{"formula": "PtSSe", "sg": "P-3m1", "xc": "rVV10", "density of states within about 0.4 eV of the Fermi energy [states/eV per atom]": 0.257}
{"formula": "calcium gold nickel germanide Ca2AuNi3Ge4", "sg": "P-4m2", "case": "neutral gold-on-nickel antisite (Au_Ni) (5-fold site), supercell size: 30 atoms", "xc": "r2SCAN", "density of states within about 0.4 eV of the Fermi energy [states/eV per atom]": 0.464}
{"formula": "Ca2MnNi3As4", "sg": "C222", "case": "Zr substituting for Ca, 1 in 6", "xc": "PBEsol", "density of states within about 0.4 eV of the Fermi energy [states/eV per atom]": 0.511, "degree of spin polarisation around E_F [%]": -5.38, "net spin magnetisation per cell [Bohr magnetons]": 9.644, "largest local magnetic moment (spin contribution) [Bohr magnetons]": 3.170}
{"formula": "ZrTi3Fe4", "sg": "P4/mmm", "case": "neutral Ti-on-Zr antisite, 32-atom cell", "xc": "r2SCAN", "remark": "doubtful", "density of states within about 0.4 eV of the Fermi energy [states/eV per atom]": 0.387}
{"formula": "zirconium titanium tantalum nitride ZrTi2TaN4", "sg": "P2/m", "case": "substitutional lead impurity at the zirconium site (Pb_Zr), 1 of 4 replaced", "xc": "r2SCAN", "density of states within about 0.4 eV of the Fermi energy [states/eV per atom]": 0.403}
{"formula": "La-Ru compound La3Ru2", "sg": "R-3c", "case": "substitutional strontium impurity at the lanthanum site (Sr_La), 1 of 18 replaced", "xc": "HSE06", "density of states within about 0.4 eV of the Fermi energy [states/eV per atom]": 0.469}
{"formula": "Hf4MoC3N2", "sg": "R-3m", "case": "neutral carbon vacancy (V_C) (next to 3 Hf and 3 Mo), supercell size: 30 atoms", "xc": "r2SCAN", "density of states within about 0.4 eV of the Fermi energy [states/eV per atom]": 0.247}
{"formula": "CoPd5HfGe4", "sg": "Amm2", "xc": "r2SCAN", "density of states within about 0.4 eV of the Fermi energy [states/eV per atom]": 0.426}
{"formula": "yttrium zinc selenide Y4ZnSe3", "sg": "I4/mmm", "case": "neutral yttrium vacancy (V_Y) (next to 5 Se and 1 Zn), supercell size: 32 atoms", "xc": "HSE06", "density of states within about 0.4 eV of the Fermi energy [states/eV per atom]": 0.395}
{"formula": "La5Si3O", "sg": "Fmmm", "case": "substitutional nitrogen impurity at the oxygen site (N_O), 1 of 4 replaced", "xc": "HSE12s", "remark": "doubtful: the cells may differ in a second way, such as a distortion that only some of them made, so their differences needn't come from the stated change", "density of states within about 0.4 eV of the Fermi energy [states/eV per atom]": 0.640}
{"formula": "Ta3B2", "sg": "P4/mbm", "xc": "HLE17", "density of states within about 0.4 eV of the Fermi energy [states/eV per atom]": 0.301}
{"formula": "Sc-Pd-Cu-Ni compound ScPdCu2Ni2", "sg": "Imm2", "xc": "MS2", "density of states within about 0.4 eV of the Fermi energy [states/eV per atom]": 0.739}
{"formula": "Nb", "sg": "Im-3m", "case": "Sb substituting for Nb, 1 in 54", "xc": "HSE06", "density of states within about 0.4 eV of the Fermi energy [states/eV per atom]": 1.067}
{"formula": "TiRhAs", "sg": "Pnma", "case": "Zr substituting for Ti, 25% Zr", "xc": "optPBE-vdW", "remark": "doubtful: the average over energy may be far from the value at the Fermi level itself, and can even change the other way", "density of states within about 0.4 eV of the Fermi energy [states/eV per atom]": 0.453}
{"formula": "magnesium lanthanum molybdenum oxide MgLa2MoO6", "sg": "C2/m", "xc": "BEEF-vdW", "density of states within about 0.4 eV of the Fermi energy [states/eV per atom]": 0.307, "degree of spin polarisation around E_F [%]": 98.71, "largest local magnetic moment (spin contribution) [Bohr magnetons]": 1.520}
{"formula": "Pt-Pd-Ag-Al compound PtPdAgAl", "sg": "P4mm", "xc": "r²SCAN+SOC", "density of states within about 0.4 eV of the Fermi energy [states/eV per atom]": 0.257}
{"formula": "La-Zn-In compound LaZnIn", "sg": "P63mc", "case": "substitutional germanium impurity at the indium site (Ge_In), 1 of 8 replaced", "xc": "r²SCAN+SOC", "density of states within about 0.4 eV of the Fermi energy [states/eV per atom]": 0.400}
{"formula": "HfVS2Se2", "case": "isolated sheet", "xc": "PBEsol", "density of states within about 0.4 eV of the Fermi energy [states/eV per atom]": 0.490, "degree of spin polarisation around E_F [%]": 59.47, "largest local magnetic moment (spin contribution) [Bohr magnetons]": 0.991}
{"formula": "vanadium chromium iron silicide VCrFeSi", "sg": "F-43m", "case": "neutral vanadium-on-iron antisite, supercell size: 32 atoms", "xc": "MS-B86bl", "density of states within about 0.4 eV of the Fermi energy [states/eV per atom]": 0.668, "degree of spin polarisation around E_F [%]": -50.90, "largest local magnetic moment (spin contribution) [Bohr magnetons]": 0.724}
{"formula": "TaW2S5Se", "sg": "Cm", "xc": "rSCAN", "density of states within about 0.4 eV of the Fermi energy [states/eV per atom]": 0.353}
{"formula": "niobium selenide Nb5Se4", "sg": "I4/m", "case": "substitutional nickel impurity at the niobium site (Ni_Nb) (7-fold site), 1 of 15 replaced", "xc": "GFN1-xTB (tight binding)", "density of states within about 0.4 eV of the Fermi energy [states/eV per atom]": 1.606}
{"formula": "Sr2Ag4SbAs3", "sg": "C222", "case": "Sn substituting for As (8-fold site), 1 in 9", "xc": "PBEsol", "density of states within about 0.4 eV of the Fermi energy [states/eV per atom]": 0.260}
{"formula": "uranium bismuth telluride UBiTe", "sg": "P4/nmm", "xc": "PBEsol+SOC", "density of states within about 0.4 eV of the Fermi energy [states/eV per atom]": 1.847, "largest local magnetic moment (spin contribution) [Bohr magnetons]": 2.073, "maximum absolute site-resolved orbital moment m_orb [Bohr magnetons]": 3.193}
{"formula": "scandium niobium arsenide ScNbAs", "sg": "P4/nmm", "case": "substitutional tantalum impurity at the niobium site (Ta_Nb), 1 of 8 replaced", "xc": "HSE06", "density of states within about 0.4 eV of the Fermi energy [states/eV per atom]": 0.428}
{"formula": "GeSi12C", "sg": "R3m", "case": "In substituting for Ge, 1 in 4", "xc": "r2SCAN", "density of states within about 0.4 eV of the Fermi energy [states/eV per atom]": 0.073}
{"formula": "copper phosphide Cu5P2", "sg": "Ibam", "xc": "PBEsol", "density of states within about 0.4 eV of the Fermi energy [states/eV per atom]": 0.275}
{"formula": "zirconium titanium nitride ZrTiN2", "sg": "P3m1", "xc": "r2SCAN", "density of states within about 0.4 eV of the Fermi energy [states/eV per atom]": 0.362}
{"formula": "HfPtNiZn", "sg": "F-43m", "case": "Ti substituting for Hf, 12.5% Ti", "xc": "PBEsol", "density of states within about 0.4 eV of the Fermi energy [states/eV per atom]": 0.616}
{"formula": "Ba6PN2", "sg": "P-1", "case": "neutral barium vacancy (V_Ba) (next to 2 N and 1 P), supercell size: 36 atoms", "xc": "HSE12s", "density of states within about 0.4 eV of the Fermi energy [states/eV per atom]": 0.376}
{"formula": "YPdGa2Al4", "sg": "P4/mmm", "case": "neutral Pd vacancy, 32-atom cell", "xc": "r2SCAN", "density of states within about 0.4 eV of the Fermi energy [states/eV per atom]": 0.225}
{"formula": "Y6AlTe2", "sg": "P-62m", "xc": "vdW-DF3-opt1", "density of states within about 0.4 eV of the Fermi energy [states/eV per atom]": 1.321}
{"formula": "Pt-Ni-Cu-Al compound Pt2NiCuAl2", "sg": "R3m", "xc": "r2SCAN", "density of states within about 0.4 eV of the Fermi energy [states/eV per atom]": 0.502}